First-principles data

low-cristobalite SiO₂(101) with 4.9 single silanol groups per square nanometre, reaction O-Co(iPr-amd)* + H2S → O-Co(SH)* + HiPr-amd (co-reactant's ligand exchange; following O-H* + Co(iPr-amd)2 → O-Co(iPr-amd)* + HiPr-amd; the grafted Co is bonded to one O and one OH of the surface; iPr-amd = N,N'-diisopropylacetamidinato), 1.63 nm² surface cell by transition-state theory on r²SCAN+rVV10 (remark: this method missed its lab check on barriers; the products lie above the transition state; the reference surface isn't in its lowest form; the reference surface relaxed to a lower form) => log10 of the number of barrier crossings per second per free site from the gas at 1 Torr, 300 °C 4.8, log10 of the number of barrier crossings per second per free site from the gas at 1 Torr, 400 °C 4.3, log10 of the rate constant in s⁻¹ from the adsorbed state at 100 °C 10.9, log10 of the rate constant in s⁻¹ from the adsorbed state at 200 °C 11.1, log10 of the rate constant in s⁻¹ from the adsorbed state at 300 °C 11.2, log10 of the rate constant in s⁻¹ from the adsorbed state at 400 °C 11.3
amorphous In-Zn-O with In:Zn = 1:1, Zn atom (bonded to 4 O and 1 H; to 4 O without the defect; 1.74 Å from the defect) at an O vacancy holding one H (charge -1; as H on metal; the missing O was bonded to 1 In and 2 Zn; nearest metals Zn at 1.7 Å, Zn at 1.9 Å, In at 2.1 Å, Zn at 3.3 Å and Zn at 3.5 Å) by r²SCAN (remark: such values missed their lab check; a learned potential made the glass; it may ionize in a larger cell; metals trap two of the electrons, and in HSE06 such forms are almost never as stable as charge +1) => electric quadrupole interaction constant C_Q(⁶⁷Zn) -23.1 MHz, EFG asymmetry parameter η 0.57
HfN (Fm-3m), Br migration by the interstitial mechanism, at rest Br takes a site of N and pushes that atom out by r²SCAN (remark: not checked against measurements; the small cell strains the interstitial, raising its energy; the small cell strains the saddle, raising its energy) => classical energy barrier to three-dimensional migration (no ZPE) 2.74 eV, activation barrier for 3D migration including zero-point vibrational energy 2.73 eV
Ge(100)-(2×1), with one H on each dimer atom, band of the antisymmetric C-H stretch of CH3 bonded to C (2 modes per cell) at the reacting site after the step Ge-H* + Hf(NEtMe)4 → Ge-NEtMe* + HfH(NEtMe)3, 1.3 nm² cell by r²SCAN+rVV10 (remark: not checked against measurements; the product may have lower forms) => IR band intensity per simulation cell (electric field along the surface normal) 8.6 km/mol
CoSi2 (Fm-3m), H migration by the interstitial mechanism by PBEsol on rescaled r²SCAN geometries (remark: not checked against measurements) => classical energy barrier to three-dimensional migration (no ZPE) 0.28 eV, 3D diffusion barrier with r2SCAN zero-point correction 0.24 eV
single Fe adatom on the diamond(111)–H surface at full termination, one H per top C site by r²SCAN+rVV10 (remark: this method missed its lab check on barriers; the search for paths was incomplete) => hopping barrier along the easiest diffusion direction 0.006 eV
breaking of the Si-O bond in a cluster model of SiO₂, Si(OSiH₃)F₂-OSiH₃, on reaction with HF₂⁻ in the aqueous phase, extra explicit waters: 4, etchant: 1 M, mechanism: associative by LC-ωPBE-D3(BJ)/SMD//B3LYP-D4 (remark: this method missed its lab check) => ΔG_PC relative to isolated reactants (T = 25 °C) 1.2 kJ mol⁻¹
hexagonal La₂O₃ (#164), Zn_{La}, charge 0, spin 1/2, about Cs symmetry, nucleus: Zn with 4 O at 2.00 to 2.11 Å, part of the defect, 3.33 Å from the atom with the most spin by HSE (remark: a lower, rearranged state exists; the isotropic part lacks core polarization) => zinc-67 hyperfine interaction along the principal axis of weakest coupling -2.16 MHz, intermediate-magnitude principal value of the ⁶⁷Zn hyperfine tensor -2.36 MHz, ⁶⁷Zn HFC tensor eigenvalue of greatest magnitude -2.43 MHz
(11-20)-plane 180° domain wall of wz-Al₀.₀₈₃In₀.₉₁₇N, armchair-type inversion domain boundary, one disorder realization with 240 sites by r²SCAN on r²SCAN+rVV10 geometries (remark: not checked against measurements) => domain wall formation energy (DWE) 252 mJ/m², mean energy barrier for one-step propagation of a planar domain wall 223 mJ/m²
amorphous Ga-Zn-O with Ga:Zn = 5:1, O atom (bonded to 3 Ga; 3.35 Å from the defect) at an O vacancy (charge 0; the missing O was bonded to 2 Ga and 1 Zn; nearest metals Ga at 1.6 Å, Ga at 1.7 Å, Zn at 2.6 Å, Ga at 3.0 Å and Ga at 3.3 Å) by HSE06 on r²SCAN geometries (remark: such values missed their lab check; a learned potential made the glass) => ¹⁷O quadrupolar coupling constant C_Q 5.18 MHz
zinc-blende AlAs (F-43m), Mn on Al's site, in its lowest form at each charge by HSE (remark: not checked against measurements) => relaxation volume in charge state +1 with the Fermi level at the valence band maximum 3.8 Å^3, trace of the relaxation volume tensor for q = +1, E_F at the CBM 0.3 Å^3, formation energy shift per percent of tensile biaxial (001) strain, q = +1, at E_F = E_V -19 meV/%, dE_f/dε for uniaxial stress ∥ [110] (ε > 0 in tension, q = +1, E_F = E_VBM, min. over orientations) -32 meV/%, maximum strain derivative of the defect formation energy over orientations, uniaxial tension along [110], charge state +1, Fermi level at the VBM 14 meV/%
amorphous InGaZnO4, O atom (bonded to 3 In; 3.53 Å from the defect) at interstitial H (charge +1; as a hydroxyl; nearest metals Zn at 2.6 Å, In at 2.6 Å, Ga at 2.6 Å, In at 2.7 Å and Zn at 2.8 Å) by r²SCAN (remark: not checked against measurements; a learned potential made the glass; includes a lasting rearrangement of the glass; without the cell's charged background, about 0.2 eV higher per unit of positive charge; with the core hole its sign may differ) => initial-state contribution to the O 1s binding energy shift from the average over O atoms in the defect-free film -0.30 eV, initial-state chemical shift of the O 1s XPS binding energy from the same atom's defect-free value -0.06 eV
amorphous In-Ga-Zn-O (In:Ga:Zn = 1:4:1), Zn atom (bonded to 4 O at 1.87 to 2.09 Å), non-defective cell, melt-quench realization 5 by LAK on r²SCAN geometries (remark: such values missed their lab check; a learned potential made the glass) => electric quadrupole interaction constant C_Q(⁶⁷Zn) 26.4 MHz
wurtzite GaN, Cd_{Ga}-v_{N} complex, ground-state structure at each charge state q by HSE (remark: not checked against measurements) => relaxation volume in charge state +2 with the Fermi level at the valence band maximum 15.3 Å^3, trace of the relaxation volume tensor for q = +2, E_F at the CBM 27.5 Å^3, formation energy shift per percent of tensile biaxial (001) strain, q = +2, at E_F = E_V -330 meV/%, dE_f/dε for uniaxial stress ∥ [100] (ε > 0 in tension, q = +2, E_F = E_VBM, min. over orientations) -145 meV/%, maximum strain derivative of the defect formation energy over orientations, uniaxial tension along [100], charge state +2, Fermi level at the VBM -96 meV/%
bixbyite In₂O₃ (#206), Na_{In}, indium site of C2 point symmetry, charge q = -2, scattering from mobile carriers omitted, [defect] = 1 × 10²⁶ m⁻³ by PBEsol (partly with r²SCAN force constants) + T-matrix and Boltzmann transport (remark: the same calculation in r2SCAN missed its lab check on dopants that give free carriers; the defect's scattering is probably a little low; the change in the bonds probably reaches beyond the atoms calculated) => phonon thermal conductivity at 300 K with defect-induced force-constant changes but no mass difference 11.1 W/m·K
HfZrO₄ (#7), La_{Zr}-Ta_{Hf} complex, polar orthorhombic phase, Hf and Zr in alternate (001) planes, charge +1, spin 1/2, about C1 symmetry, nucleus: Hf with 7 O at 2.01 to 2.33 Å, 2.08 Å from the atom with the most spin by HSE (remark: a lower, rearranged state exists; the isotropic part lacks core polarization) => ¹⁷⁷Hf A-tensor eigenvalue of smallest magnitude -23.2 MHz, hafnium-177 hyperfine interaction tensor eigenvalue with the middle absolute value -24.4 MHz, ¹⁷⁷Hf principal hyperfine coupling constant (largest in magnitude) -26.9 MHz